WIr2O6(03-31) (P321); DFT (r2SCAN) (remark: may be polar); surface energy γ: 1.90 J/m^2